According to LDA, PbGe [F-43m] (P = 4 GPa) has a cell parameter a of 6.106 Å, a ρ of 8.163 g/cm³, a ⟨dNN⟩ of 2.644 Å and an avg. NN distance at the Pb site (4 neighbors) of 2.644 Å.